Calculations on wurtzite AlAs (P63mc) with PET-OMAD-S (machine-learned potential) yield a Voigt–Reuss–Hill shear modulus of 35.31 GPa, a Young's modulus (Voigt–Reuss–Hill average) of 90.73 GPa, a stiffness matrix element C11 of 121.8 GPa, a stiffness matrix element C12 of 52.90 GPa, a stiffness matrix element C13 of 35.54 GPa and a stiffness matrix element C33 of 141.2 GPa. When AlAs (F-43m) is measured, the shear modulus is 44 GPa and the Young's modulus is 116 GPa.

Calculations on MoGaO4F (No. 129) with SevenNet-0 (machine-learned potential) yield a Voigt–Reuss–Hill shear modulus of 25.14 GPa, a Young's modulus (Voigt–Reuss–Hill average) of 65.07 GPa, a stiffness matrix element C11 of 164.4 GPa, a stiffness matrix element C12 of 74.39 GPa, a stiffness matrix element C13 of 48.73 GPa and a stiffness matrix element C33 of 32.13 GPa.

With PET-OMat-S (machine-learned potential), we obtain for CaSc2Ir3 (P4/mmm) a Voigt–Reuss–Hill shear modulus of 52.19 GPa, a Young's modulus (Voigt–Reuss–Hill average) of 137.2 GPa, a stiffness matrix element C11 of 185.5 GPa, a stiffness matrix element C12 of 95.30 GPa, a stiffness matrix element C13 of 94.81 GPa and a stiffness matrix element C33 of 167.3 GPa.

Calculations on Ga2GeSe (No. 122) with MACE-MPA-0+D3(BJ) (machine-learned potential) yield a Voigt–Reuss–Hill shear modulus of 19.46 GPa, a Young's modulus (Voigt–Reuss–Hill average) of 52.36 GPa, a stiffness matrix element C11 of 75.19 GPa, a stiffness matrix element C12 of 49.78 GPa, a stiffness matrix element C13 of 47.87 GPa and a stiffness matrix element C33 of 68.08 GPa.